DFT results

| Compound | Space group | System | Theory | Remark | Result |
|---|---|---|---|---|---|
| Na8GeAs4 | Fd-3m, No. 227 | substitutional magnesium on the sodium site, site 16c at 0 0 0 | r2SCAN with HSE06 band edges | - | (0/+) level relative to the valence band maximum 0.69 eV; (0/+) level's depth below the conduction band minimum 0.02 eV |
| chalcopyrite BeGeP2 | - | germanium-site vacancy | r2SCAN with HSE06 band edges | further charges may be stable | unpaired-spin count for q = +2 0.00; unpaired-spin count for q = +1 1; unpaired-spin count for q = 0 0.00 |
| KAsF6(11-20) | R-3, No. 148 | outermost layer F, subsurface F and F | r2SCAN | - | surface energy per unit area 0.12 J m-2 |
| Fe7SnN2(100) | P4/mmm, No. 123 | outermost layer Fe3Sn, subsurface Fe4N2 | r2SCAN | - | WF 4.55 eV |
| BaRuRhGe2(101) | I-4m2, No. 119 | outermost layer Ge, subsurface Rh and, on the other side, outermost layer Ge, subsurface Ru | r2SCAN | - | average surface energy of the two slab faces 1.37 J m-2; directionally averaged mean tensile surface stress f 0.2 N/m |
| NbWB3 | Cmcm | (110) surface, ending in Nb over W | r2SCAN | - | perpendicular relaxation of the outermost niobium atoms away from the slab's central plane -0.14 Å |
| CsP7(110) | Pbcm, No. 57 | outermost layer P, subsurface 3 P (out of 7 P), half a layer of P, 2 P, 2 P, half a layer of P, 4 P (out of 7 P) and 2 Cs, from the bulk band edges | r2SCAN+rVV10 | - | ionization potential 5.77 eV |
| bodieite (Bi2(SO4)(TeO3)2) | - | substitutional chlorine on the oxygen site, site 8f at 0.2 0.27 0.62 | r2SCAN with HSE06 band edges | further charges may be stable | zero-phonon line for hole capture in charge state 0 3.06 eV; Franck–Condon relaxation energy on hole trapping by the 0 charge state 1.33 eV; average phonon energy for hole capture in charge state 0 42 meV; lower bound on the Huang–Rhys factor S for hole capture in charge state 0 31.4; classical hole capture barrier (q = 0) 0.56 eV; luminescence peak if a centre of charge 0 captures a hole radiatively 1.73 eV |
| GaGeSe | R-3m, No. 166 | - | r2SCAN+rVV10 | - | lattice strain on going from bulk to free-standing monolayer 0.0 %; repeat distance per layer in the bulk 11.16 Å; shortest interlayer contact 3.95 Å |
| Sn3(PO4)F3 | R3 | (11-20) surface, ending in F over Sn, from the bulk band edges | HSE06 | - | ionization potential 6.87 eV |
| baddeleyite-type HfO2 | - | complex of a hydrogen interstitial and substitutional scandium on the hafnium site | r2SCAN | - | (2-/0) level relative to the valence band maximum 3.56 eV |
| SiC | - | Sb migration by the interstitial mechanism, 4H, charge +3 | RPA+ on HSE06's orbitals | this method missed its lab check | ΔE_m for migration in the (0 0 1) plane 3.81 eV |